When monoclinic NbO6S2TaW2 (Cm, no. 8) is calculated with PBE (remark: doubtful: the cell and its end members may not have kept one structure), the enthalpy of mixing ΔH_mix from the Cmm2 end members TaNbW2O8 and TaNbW2S8 is 146.4 meV atom⁻¹.